DFT results

compound & system & theory & remark & bond dissociation energy (BDE) at 0 K [eV] \\
\hline
the gas-phase dissociation GeMe3(StBu) → GeMe3 + StBu & - & B2GP-PLYP-D3(BJ)//ωB97X-D3(BJ) & not checked against measurements & 3.42 \\
TaCl(OH)(g) dissociating to TaCl(g) and OH(g) & - & B2GP-PLYP-D3(BJ)//ωB97X-D3(BJ) & not checked against measurements; includes a large, rough spin-orbit shift; a ground state's spin is unsure; spin-contaminated & 5.68 \\
gas-phase dissociation tBuCHO → CH3C(CH2)(CH3)CHO + H & parent molecule: 2,2-dimethylpropanal & B2GP-PLYP-D3(BJ)//ωB97X-D3(BJ) & not checked against measurements & 4.22 \\
fragmentation of SeBr into selenium and bromine atoms in the vapor phase & - & CCSD(T)//ωB97X-D3(BJ) & not checked against measurements & 2.21 \\
C$_2$HF$_3$(g) dissociating to CF$_2$(g) and CHF(g) & parent molecule: trifluoroethylene & ωB97M-V//ωB97X-D3(BJ) & not checked against measurements & 4.52 \\
gas-phase dissociation Zn(OH)(hfac) → Zn(OH) + hfac & hfac: hexafluoroacetylacetonato & ωB97M-V//ωB97X-D3(BJ) & not checked against measurements & 4.26 \\
gas-phase dissociation MoO2Cl(OtBu) → MoO2Cl + OtBu & - & B2GP-PLYP-D3(BJ)//ωB97X-D3(BJ) & not checked against measurements & 4.62 \\
gas-phase dissociation Ga(NEt2)2 → Ga(NEt2) + NEt2 & - & r²SCAN-D4//ωB97X-D3(BJ) & not checked against measurements & 1.02 \\
the gas-phase dissociation TeCl(NEtMe) → Te(NEtMe) + Cl & - & B2GP-PLYP-D3(BJ)//ωB97X-D3(BJ) & not checked against measurements & 2.67 \\
HfCl(NH$_3$)(g) dissociating to HfCl(g) and NH$_3$(g) & - & ωB97M-V//ωB97X-D3(BJ) & not checked against measurements & 1.06 \\
gas-phase NiHI fragmenting into NiH and atomic iodine & - & B2GP-PLYP-D3(BJ)//ωB97X-D3(BJ) & not checked against measurements; spin-contaminated & 2.58 \\
GeH$_2$(NH$_2$)$_2$(g) dissociating to GeH$_2$(NH$_2$)(g) and NH$_2$(g) & - & B2GP-PLYP-D3(BJ)//ωB97X-D3(BJ) & not checked against measurements & 3.58 \\
gas-phase dissociation GeH2(NCMe) → GeH(NCMe) + H & NCMe: acetonitrile & ωB97M-V//ωB97X-D3(BJ) & not checked against measurements & 2.93 \\
gas-phase dissociation SiF3(SMe) → SiF2(SMe) + F & - & B2GP-PLYP-D3(BJ)//ωB97X-D3(BJ) & not checked against measurements & 6.79 \\
gas-phase dissociation GaMe2(iBu) → GaMe(iBu) + CH3 & - & ωB97M-V//ωB97X-D3(BJ) & not checked against measurements & 3.24 \\
gas-phase BaI$_2$ fragmenting into BaI and atomic iodine & - & ωB97M-V//ωB97X-D3(BJ) & not checked against measurements & 3.83 \\